Calculated properties

tetragonal TiHfZr₂Ba₄O₁₂ (I4mm) / GGA-PBEsol / ΔH_mix relative to Ba₂ZrTiO₆ (P4mm) and Ba₂ZrHfO₆ (P4mm): 8.323 meV atom⁻¹